Relaxed structures from a DFT study of WSi2 (I4/mmm); C11b structure, in tension along [111]

They can include metastable forms, forms that only their symmetry keeps from distorting, and reference structures, such as a clean host or a free molecule. Many lattices were held, and may come from another functional.

The crystal (WSi2), relaxed in r2SCAN with its tensile strain held at 1% and its other strains free:
{"group": "C2/m", "cell": {"a": 4.548, "b": 4.533, "c": 4.517, "beta": 119.63}, "sites": [["Si", "4i", 0.1647, 0.5, 0.3299], ["W", "2a", 0, 0, 0]]}

The crystal (WSi2), relaxed in r2SCAN with its tensile strain held at 2.5% and its other strains free:
{"group": "C2/m", "cell": {"a": 4.561, "b": 4.523, "c": 4.525, "beta": 118.8}, "sites": [["Si", "4i", 0.1639, 0.5, 0.3294], ["W", "2a", 0, 0, 0]]}

The crystal (WSi2), relaxed in r2SCAN with its tensile strain held at 5% and its other strains free:
{"group": "C2/m", "cell": {"a": 4.586, "b": 4.506, "c": 4.542, "beta": 117.46}, "sites": [["Si", "4i", 0.1626, 0.5, 0.328], ["W", "2a", 0, 0, 0]]}

The crystal (WSi2), relaxed in r2SCAN with its tensile strain held at 7.5% and its other strains free:
{"group": "C2/m", "cell": {"a": 4.61, "b": 4.488, "c": 4.562, "beta": 116.13}, "sites": [["Si", "4i", 0.1617, 0.5, 0.3269], ["W", "2a", 0, 0, 0]]}

The crystal (WSi2), relaxed in r2SCAN with its tensile strain held at 10% and its other strains free:
{"group": "C2/m", "cell": {"a": 4.631, "b": 4.467, "c": 4.582, "beta": 114.8}, "sites": [["Si", "4i", 0.1614, 0.5, 0.3261], ["W", "2a", 0, 0, 0]]}

The crystal (WSi2), relaxed in r2SCAN with its tensile strain held at 12.5% and its other strains free:
{"group": "C2/m", "cell": {"a": 4.658, "b": 4.446, "c": 4.607, "beta": 113.56}, "sites": [["Si", "4i", 0.1611, 0.5, 0.3251], ["W", "2a", 0, 0, 0]]}

The crystal (WSi2), relaxed in r2SCAN with its tensile strain held at 15% and its other strains free:
{"group": "C2/m", "cell": {"a": 4.686, "b": 4.422, "c": 4.633, "beta": 112.32}, "sites": [["Si", "4i", 0.1605, 0.5, 0.3235], ["W", "2a", 0, 0, 0]]}

The crystal (WSi2), relaxed in r2SCAN with its tensile strain held at 17.5% and its other strains free:
{"group": "C2/m", "cell": {"a": 4.706, "b": 4.399, "c": 4.661, "beta": 111.05}, "sites": [["Si", "4i", 0.1592, 0.5, 0.3216], ["W", "2a", 0, 0, 0]]}

The crystal (WSi2), relaxed in r2SCAN with its tensile strain held at 20% and its other strains free:
{"group": "C2/m", "cell": {"a": 4.655, "b": 4.399, "c": 4.743, "beta": 109.63}, "sites": [["Si", "4i", 0.1429, 0.5, 0.3106], ["W", "2a", 0, 0, 0]]}

The crystal (WSi2), relaxed in r2SCAN with its tensile strain held at 18.75% and its other strains free:
{"group": "C2/m", "cell": {"a": 4.712, "b": 4.387, "c": 4.68, "beta": 110.43}, "sites": [["Si", "4i", 0.1575, 0.5, 0.32], ["W", "2a", 0, 0, 0]]}

The crystal (WSi2), relaxed in r2SCAN with its tensile strain held at 19.38% and its other strains free:
{"group": "C2/m", "cell": {"a": 4.71, "b": 4.383, "c": 4.693, "beta": 110.09}, "sites": [["Si", "4i", 0.1557, 0.5, 0.3187], ["W", "2a", 0, 0, 0]]}

The crystal (WSi2), relaxed in r2SCAN with its tensile strain held at 18.75% and its other strains free:
{"group": "C2/m", "cell": {"a": 4.671, "b": 4.403, "c": 4.709, "beta": 110.32}, "sites": [["Si", "4i", 0.1487, 0.5, 0.3146], ["W", "2a", 0, 0, 0]]}

The crystal (WSi2), relaxed in r2SCAN with its tensile strain held at 18.12% and its other strains free:
{"group": "C2/m", "cell": {"a": 4.677, "b": 4.405, "c": 4.693, "beta": 110.66}, "sites": [["Si", "4i", 0.1512, 0.5, 0.3164], ["W", "2a", 0, 0, 0]]}

The crystal (WSi2), relaxed in r2SCAN with its tensile strain held at 19.69% and its other strains free:
{"group": "C2/m", "cell": {"a": 4.644, "b": 4.406, "c": 4.745, "beta": 109.77}, "sites": [["Si", "4i", 0.1407, 0.5, 0.3092], ["W", "2a", 0, 0, 0]]}

The crystal (WSi2), relaxed in r2SCAN with its tensile strain held at 19.38% and its other strains free:
{"group": "C2/m", "cell": {"a": 4.663, "b": 4.402, "c": 4.726, "beta": 109.97}, "sites": [["Si", "4i", 0.1453, 0.5, 0.3122], ["W", "2a", 0, 0, 0]]}

The crystal (WSi2), relaxed in PBEsol with its tensile strain held at 1% and its other strains free:
{"group": "C2/m", "cell": {"a": 4.537, "b": 4.523, "c": 4.522, "beta": 119.52}, "sites": [["Si", "4i", 0.1651, 0.5, 0.3306], ["W", "2a", 0, 0, 0]]}

The crystal (WSi2), relaxed in PBEsol with its tensile strain held at 2.5% and its other strains free:
{"group": "C2/m", "cell": {"a": 4.548, "b": 4.513, "c": 4.529, "beta": 118.66}, "sites": [["Si", "4i", 0.1644, 0.5, 0.3302], ["W", "2a", 0, 0, 0]]}

The crystal (WSi2), relaxed in PBEsol with its tensile strain held at 5% and its other strains free:
{"group": "C2/m", "cell": {"a": 4.571, "b": 4.493, "c": 4.548, "beta": 117.32}, "sites": [["Si", "4i", 0.1634, 0.5, 0.3292], ["W", "2a", 0, 0, 0]]}

The crystal (WSi2), relaxed in PBEsol with its tensile strain held at 7.5% and its other strains free:
{"group": "C2/m", "cell": {"a": 4.59, "b": 4.474, "c": 4.566, "beta": 115.94}, "sites": [["Si", "4i", 0.1631, 0.5, 0.3285], ["W", "2a", 0, 0, 0]]}

The crystal (WSi2), relaxed in PBEsol with its tensile strain held at 10% and its other strains free:
{"group": "C2/m", "cell": {"a": 4.616, "b": 4.45, "c": 4.589, "beta": 114.66}, "sites": [["Si", "4i", 0.1631, 0.5, 0.3277], ["W", "2a", 0, 0, 0]]}

The crystal (WSi2), relaxed in PBEsol with its tensile strain held at 12.5% and its other strains free:
{"group": "C2/m", "cell": {"a": 4.644, "b": 4.431, "c": 4.61, "beta": 113.38}, "sites": [["Si", "4i", 0.1629, 0.5, 0.3266], ["W", "2a", 0, 0, 0]]}

The crystal (WSi2), relaxed in PBEsol with its tensile strain held at 15% and its other strains free:
{"group": "C2/m", "cell": {"a": 4.669, "b": 4.402, "c": 4.638, "beta": 112.14}, "sites": [["Si", "4i", 0.1623, 0.5, 0.3252], ["W", "2a", 0, 0, 0]]}

The crystal (WSi2), relaxed in PBEsol with its tensile strain held at 17.5% and its other strains free:
{"group": "C2/m", "cell": {"a": 4.685, "b": 4.38, "c": 4.668, "beta": 110.85}, "sites": [["Si", "4i", 0.1612, 0.5, 0.3235], ["W", "2a", 0, 0, 0]]}

The crystal (WSi2), relaxed in PBEsol with its tensile strain held at 20% and its other strains free:
{"group": "C2/m", "cell": {"a": 4.641, "b": 4.373, "c": 4.744, "beta": 109.45}, "sites": [["Si", "4i", 0.1485, 0.5, 0.3149], ["W", "2a", 0, 0, 0]]}

The crystal (WSi2), relaxed in RPBE with its tensile strain held at 1% and its other strains free:
{"group": "C2/m", "cell": {"a": 4.591, "b": 4.576, "c": 4.567, "beta": 119.58}, "sites": [["Si", "4i", 0.1651, 0.5, 0.3306], ["W", "2a", 0, 0, 0]]}

The crystal (WSi2), relaxed in RPBE with its tensile strain held at 2.5% and its other strains free:
{"group": "C2/m", "cell": {"a": 4.602, "b": 4.566, "c": 4.574, "beta": 118.73}, "sites": [["Si", "4i", 0.1644, 0.5, 0.3302], ["W", "2a", 0, 0, 0]]}

The crystal (WSi2), relaxed in RPBE with its tensile strain held at 5% and its other strains free:
{"group": "C2/m", "cell": {"a": 4.625, "b": 4.548, "c": 4.592, "beta": 117.37}, "sites": [["Si", "4i", 0.1635, 0.5, 0.3294], ["W", "2a", 0, 0, 0]]}

The crystal (WSi2), relaxed in RPBE with its tensile strain held at 7.5% and its other strains free:
{"group": "C2/m", "cell": {"a": 4.647, "b": 4.527, "c": 4.611, "beta": 116.02}, "sites": [["Si", "4i", 0.1634, 0.5, 0.3288], ["W", "2a", 0, 0, 0]]}

The crystal (WSi2), relaxed in RPBE with its tensile strain held at 10% and its other strains free:
{"group": "C2/m", "cell": {"a": 4.673, "b": 4.505, "c": 4.632, "beta": 114.73}, "sites": [["Si", "4i", 0.1634, 0.5, 0.3281], ["W", "2a", 0, 0, 0]]}

The crystal (WSi2), relaxed in RPBE with its tensile strain held at 12.5% and its other strains free:
{"group": "C2/m", "cell": {"a": 4.703, "b": 4.482, "c": 4.654, "beta": 113.47}, "sites": [["Si", "4i", 0.1632, 0.5, 0.327], ["W", "2a", 0, 0, 0]]}

The crystal (WSi2), relaxed in RPBE with its tensile strain held at 15% and its other strains free:
{"group": "C2/m", "cell": {"a": 4.731, "b": 4.457, "c": 4.678, "beta": 112.21}, "sites": [["Si", "4i", 0.1628, 0.5, 0.3257], ["W", "2a", 0, 0, 0]]}

The crystal (WSi2), relaxed in RPBE with its tensile strain held at 20% and its other strains free:
{"group": "C2/m", "cell": {"a": 4.769, "b": 4.405, "c": 4.743, "beta": 109.72}, "sites": [["Si", "4i", 0.1602, 0.5, 0.3221], ["W", "2a", 0, 0, 0]]}

The crystal (WSi2), relaxed in RPBE with its tensile strain held at 22.5% and its other strains free:
{"group": "C2/m", "cell": {"a": 4.618, "b": 4.431, "c": 4.88, "beta": 107.98}, "sites": [["Si", "4i", 0.124, 0.5, 0.3007], ["W", "2a", 0, 0, 0]]}

The crystal (WSi2), relaxed in RPBE with its tensile strain held at 17.5% and its other strains free:
{"group": "C2/m", "cell": {"a": 4.742, "b": 4.434, "c": 4.715, "beta": 110.93}, "sites": [["Si", "4i", 0.1599, 0.5, 0.323], ["W", "2a", 0, 0, 0]]}

The crystal (WSi2), relaxed in RPBE with its tensile strain held at 21.25% and its other strains free:
{"group": "C2/m", "cell": {"a": 4.661, "b": 4.426, "c": 4.841, "beta": 108.82}, "sites": [["Si", "4i", 0.1379, 0.5, 0.3081], ["W", "2a", 0, 0, 0]]}

The crystal (WSi2), relaxed in RPBE with its tensile strain held at 20.62% and its other strains free:
{"group": "C2/m", "cell": {"a": 4.772, "b": 4.399, "c": 4.752, "beta": 109.41}, "sites": [["Si", "4i", 0.1596, 0.5, 0.3216], ["W", "2a", 0, 0, 0]]}

The crystal (WSi2), relaxed in RPBE with its tensile strain held at 20% and its other strains free:
{"group": "C2/m", "cell": {"a": 4.708, "b": 4.426, "c": 4.784, "beta": 109.55}, "sites": [["Si", "4i", 0.1478, 0.5, 0.3147], ["W", "2a", 0, 0, 0]]}
